Computed values

Q: What does OFR2 give for Cu4HfZn (space group F-43m)?
A: The density of electronic states g(E) within roughly 0.2 eV on either side of the Fermi level is 0.186 states/eV per atom.

Task: estimate the rVV10 result for ordered Hf3Te0.5Se1.5 (space group Amm2).
Answer: density of electronic states g(E) within roughly 0.2 eV on either side of the Fermi level 0.384 states/eV per atom

Q: What does r2SCAN meta-GGA give for AuV (space group P4/nmm) (at 16 GPa)?
A: The density of electronic states g(E) within roughly 0.2 eV on either side of the Fermi level is 0.572 states/eV per atom, the mean Fermi velocity ⟨vF⟩ is 3.761 10⁵ m/s, the spin polarization near the Fermi level is 24.69 % and the highest spin magnetic moment among all atomic sites is 0.774 Bohr magnetons.

Task: estimate the DFT-LDA result for Al5Cu4Ni (space group P4/mmm).
Answer: density of electronic states g(E) within roughly 0.2 eV on either side of the Fermi level 0.229 states/eV per atom

Q: What does DFT-LDA give for WTaAl2 (space group Cmmm)?
A: The density of electronic states g(E) within roughly 0.2 eV on either side of the Fermi level is 0.594 states/eV per atom and the mean Fermi velocity ⟨vF⟩ is 5.429 10⁵ m/s.

Q: What does r2SCAN meta-GGA give for As2AuBi2Hg (space group Pm) (remark: doubtful: this method may have relaxed the cell to another structure than the given one)?
A: The density of electronic states g(E) within roughly 0.2 eV on either side of the Fermi level is 0.329 states/eV per atom.

Task: estimate the MS-B86bl result for B2HfW (space group Amm2).
Answer: density of electronic states g(E) within roughly 0.2 eV on either side of the Fermi level 0.164 states/eV per atom and mean Fermi velocity ⟨vF⟩ 5.176 10⁵ m/s

Q: What does DFT-LDA give for C4Hf3V (space group Pmmm)?
A: The density of electronic states g(E) within roughly 0.2 eV on either side of the Fermi level is 0.325 states/eV per atom.

Q: What does HSE12s give for AgLaSi2 (space group Cmcm)?
A: The density of electronic states g(E) within roughly 0.2 eV on either side of the Fermi level is 0.237 states/eV per atom.

Task: estimate the LDA (VWN) result for Ga3Y4Zn (space group P4/mmm).
Answer: density of electronic states g(E) within roughly 0.2 eV on either side of the Fermi level 0.555 states/eV per atom

Task: estimate the DFT (PBEsol) result for Ru2YZn3 (space group Cmmm).
Answer: density of electronic states g(E) within roughly 0.2 eV on either side of the Fermi level 0.675 states/eV per atom, GH 57.41 GPa, modulus of elasticity (Hill average) 151.5 GPa, ν (Hill average) 0.319, polycrystalline longitudinal sound velocity 5.083 km s⁻¹ and speed of sound (shear waves, polycrystal) 2.619 km s⁻¹

Task: estimate the LAK result for NbW2C2N (space group Amm2).
Answer: density of electronic states g(E) within roughly 0.2 eV on either side of the Fermi level 0.095 states/eV per atom